| Crystal | Case | Method | Remark | IIR per cell (E ⊥ surface) [km/mol] |
|---|---|---|---|---|
| amorphous SiO2 with 4.1 OH per nm² | band of the C-C stretch of CH3 bonded to C (the lower in wavenumber of 2 such; 2 modes per cell) at the reacting site after the step O-H* + SiMe3(NEt2) → O-SiMe2(NEt2)* + CH4, 1.5 nm² cell | r2SCAN+rVV10 | not checked against measurements; one small patch, and a learned potential made the glass; the product may have lower forms | 5.3 |
| silicon (001) (clean, 2x1 reconstruction) | band of the symmetric Ge-H stretch of GeH2 bonded to Ge (one mode per cell) at the reacting site after the step Ge2H6(g) → Ge2H5* + H* (at neighbouring atoms of two dimers in one row (bare Si and bare Ge)), cell covering 2.4 square nanometres | rev-vdW-DF2 | not checked against measurements; the product may have lower forms | 20 |